Within PBEsol, ordered Mg0.2Cd0.4Zn0.4Se (R3m, no. 160) is found to have a calculated Eg of 0.79 eV.
Mg6Cd15Sb2Te19 (Cm, no. 8) (closely spaced dopants) was studied in PET-OMat-S+D3(BJ) (machine-learned potential), where its pair interaction energy (negative = attractive) equals -0.104 eV.
Ge3Bi12Si2Te19 (P31m) (far pair) was studied in r2SCAN+rVV10 (remark: doubtful: the reference from which the result counts may be unsound), where its pair interaction energy (negative = attractive) equals -0.497 eV.
Within r2SCAN, a P_C center in HfZrCN (I-4m2, no. 119) (1 out of 8) is found to have a unit-cell parameter a of 4.660 angstrom, a lattice parameter c of 9.308 angstrom, an average distance from the impurity site to the 6 nearest atoms of 2.449 angstrom and a relative change in volume per atom of 2.764 %.